formula & symmetry & system & theory & remark & result & experiment \\
\hline
hexagonal Ti₄NiGaN₂ & P6̄m2 & -1% [11̄00] uniaxial strain & PET-OMat-S (machine-learned potential) & - & volume 12.5 Å3/atom & - \\
rhombohedral Cs₂Rb₂KCuSb₂ & R3̄m & - & GGA-PBEsol & - & me* 0.19 m_e & - \\
EuSrTi2O6 & I-42m & at 2 GPa & HSE06 & - & maximum local spin moment 6.621 μ_B & - \\
L12 titanium trialuminide & - & - & r²SCAN & - & K0 116 GPa & TiAl3 (tI8, I4/mmm): bulk modulus 105.6 GPa (polycrystal, average of single-crystal constants) \\
Y2Si2O7 & P21/m & - & GGA-PBEsol & - & me* 0.47 m_e & - \\
orthorhombic Ni₂Ag₂Sn₃ & Amm2 & - & HSE06 & - & calculated energy gap 0.00 eV & - \\
monoclinic Cs₂PuO₂F₄ & C2/m & - & SevenNet-0 (machine-learned potential) & - & heat of formation -2.89 eV per atom & - \\
orthorhombic GeCPb₆ & Cmm2 & - & GGA-PBEsol & - & heat of formation 0.46 eV per atom & - \\
Ba4Zr3TiO12 & P4/mmm & at 4 GPa & GGA-PBEsol & - & volume 13.8 Å3/atom & - \\
hexagonal CmCl₃ & P6₃/m & under +2.4% shear between [112̄0] and [11̄00] & PBEsol+U & - & maximum local spin moment 6.769 μ_B; strain energy per atom 0.765 meV/atom; σ_shear 0.422 GPa & - \\
Sn2Ta2SSe7 & P3m1 & -1.6% biaxial strain in the (0001) plane & r2SCAN+D3(BJ) & - & calculated energy gap 0.00 eV & - \\
monoclinic Al₅N₃As₂ & Cm & - & MACE-MPA-0 (machine-learned potential) & - & Hill shear modulus 55.71 GPa; Hill-averaged Young's modulus 146.2 GPa; Poisson's ratio (Voigt–Reuss–Hill average) 0.312; Vickers hardness (empirical model) 8.413 GPa; polycrystalline P-wave velocity 7.426 km s⁻¹; S-wave velocity of the polycrystalline material 3.882 km s⁻¹ & - \\
MgAg2F8 & I422 & on the lattice of MgCu2F8 & GGA-PBEsol & - & photon energy at which the absorption coefficient reaches 10 μm⁻¹ 1.770 eV; optical reflectance for 589 nm light 17.06 %; real refractive index (589 nm) 2.329; extinction coefficient k at 589 nm 0.386; real refractive index (193 nm) 0.866; extinction coefficient k at 193 nm 0.266 & - \\
orthorhombic Ge₂HfSiO₈ & Pmmm & in the Ge₂TiSiO₈ lattice & DD-r2SCANH & - & calculated energy gap 4.76 eV & - \\
W2CrMn & Fm-3m & on the lattice of V2CrMn & r²SCAN & - & net magnetization 0.00 μB/atom & - \\
trigonal TiPt₄S₄Se₆ & P3m1 & - & GFN1-xTB (tight binding) & doubtful: the gap is so narrow that the bands may be crossed or inverted & calculated smallest valence-to-conduction band gap at the same k-point 0.122 eV & - \\
tetragonal Al₂Ni & I4/mcm & - & GGA-PBEsol & - & heat of formation -0.49 eV per atom & - \\
CaLa2RhO6 & R-3 & - & vdW-DF-cx & - & net magnetization 0.10 μB/atom & - \\
Ag2PtF6 & P-3m1 & - & LDA & - & heat of formation -1.32 eV per atom & - \\
orthorhombic mercury dichloride & Cmc2₁ & in the HgBr₂ lattice & r2SCAN+rVV10 & - & me* 0.64 m_e & - \\
trigonal HfV₃Pb₂C₂ & P3m1 & - & GGA-PBEsol & - & electronic density of states near the Fermi level (within about 0.2 eV) 0.613 states/eV per atom & - \\
tetragonal V₂RuNi₃ & P4/mmm & - & LDA & - & electronic density of states near the Fermi level (within about 0.2 eV) 1.269 states/eV per atom & - \\
orthorhombic mercury(II) fluoride & Pnma & - & r²SCAN & doubtful: two programs disagree under PBEsol & harmonic mean of the directional hole effective masses 4.263 m_e & - \\
monoclinic Rb₂PuO₂Cl₄ & C2/m & - & r²SCAN & - & maximum local spin moment 1.623 μ_B & - \\
monoclinic Rb₃TaSeTe₃ & Cm & Cm configuration, 47% heteroatomic pairs & r²SCAN & - & volume 42.0 Å3/atom & - \\
rhombohedral ordered Mg₀.₂₅Zn₀.₇₅Se₀.₇₅Te₀.₂₅ & R3m & - & MACE-MPA-0 (machine-learned potential) & - & heat of formation -0.78 eV per atom & - \\
Rh3NiAl6 & Amm2 & at 8 GPa & HSE06 & - & volume 12.8 Å3/atom & - \\
trigonal Ru₄IrCo & P3m1 & - & PET-OMat-S (machine-learned potential) & - & volume 13.5 Å3/atom & - \\
tetragonal UFeGa₅ & P4/mmm & +2% [110] uniaxial strain & GGA-PBEsol & - & length of lattice vector a 4.234 Å; lattice constant c 6.554 Å; volumetric mass density 9.083 g cm⁻³; average nearest-neighbor distance ⟨dNN⟩ 2.595 Å; minimum first-shell coordination distance d_min of Fe 2.463 Å; distance from iron to the furthest atom in its first coordination sphere 2.463 Å & unstrained UFeGa5 (HoGa5Co type, P4/mmm): a = 4.261, c = 6.734 Å \\
Sn2GeZnSe4 & Pm & - & r2SCAN+rVV10 & - & volume 26.3 Å3/atom & - \\
PtHg4Cu3 & Pmmm & - & GGA-PBEsol & - & electronic density of states near the Fermi level (within about 0.2 eV) 0.286 states/eV per atom & - \\
monoclinic Ca₄Bi₃SbO₁₄ & C2/m & - & SevenNet-l3i5 (machine-learned potential) & - & heat of formation -1.79 eV per atom & - \\